At the rev-vdW-DF2 level, the band of the symmetric Hf-N stretch of N bonded to two C and Hf (mixed with the rock of CH3 bonded to N; symmetric N-C stretch of CH3 bonded to N; one mode per cell) at the reacting site after the step Mg-O-H* + Hf(NMe2)4 → Mg-O-Hf(NMe2)3* + HNMe2 (earlier: MgCp2 binds at O-H and loses Cp as CpH, then H2O replaces the grafted group's Cp with OH, releasing CpH) on α-cristobalite SiO2(101) with 4.9 single silanols per nm² (1.6 nm² cell) (remark: not checked against measurements; the product may have lower forms) shows an infrared intensity I⊥ (per cell, field perpendicular to the surface plane) of 10 km/mol.